{"formula": "ordered Na2Li2Hf0.5Ti0.5O4", "sg": "P-1", "xc": "DFT (PBEsol)", "volume per atom [A^3/atom]": 11.4}
{"formula": "Cr8N", "sg": "P42/mnm", "xc": "DFT (r2SCAN)", "remark": "without LO-TO splitting", "highest Γ-point phonon frequency [cm⁻¹]": 740}
{"formula": "ordered LaZnSi0.25Ge0.75", "sg": "C2", "xc": "DFT (PBEsol)", "volume per atom [A^3/atom]": 22.1}
{"formula": "In5AuAlN7", "sg": "R3m", "xc": "PET-OMAD-S (machine-learned potential)", "remark": "without LO-TO splitting", "highest Γ-point phonon frequency [cm⁻¹]": 550}
{"formula": "BiTaS4", "sg": "C2/m", "xc": "MS0", "electronic DOS in a window of about ±0.2 eV centered on the Fermi energy [states/eV per atom]": 0.086}
{"formula": "silver zinc tin sulfide", "sg": "P-42c", "xc": "SOGGA11-X", "calculated minimum direct band gap [eV]": 3.302}
{"formula": "Mg2SnS4", "sg": "I-42m", "case": "+3.6% biaxial strain in the (100) plane", "xc": "B1WC", "calculated minimum direct band gap [eV]": 3.465, "observed": "unstrained Mg2SnS4 (orthorhombic, Pnma): band gap 2.05 eV (approximate)"}
{"formula": "Pt2Co3Rh", "sg": "Pmm2", "xc": "DFT (PBEsol)", "volume per atom [A^3/atom]": 12.7}
{"formula": "ErNiAs", "sg": "F-43m", "xc": "PET-OMat-S (machine-learned potential)", "longitudinal acoustic velocity (polycrystalline average) [km/s]": 4.685, "transverse wave speed cT in a polycrystalline solid [km/s]": 2.668, "Debye characteristic temperature from elastic data [K]": 334.1}
{"formula": "BFO", "sg": "P4mm", "xc": "PBEsol+DMFT", "largest local d moment surviving at long times in the paramagnet [μ_B]": 4.663, "largest instantaneous d-shell magnetic moment [μ_B]": 4.694}
{"formula": "ScZn3AlO6", "sg": "R3m", "case": "at 1.5 GPa", "xc": "mTASK", "calculated minimum direct band gap [eV]": 3.673}
{"formula": "Hf3TiBi2As2", "sg": "P3m1", "xc": "DFT (r2SCAN)", "electronic DOS in a window of about ±0.4 eV centered on the Fermi energy [states/eV per atom]": 0.349}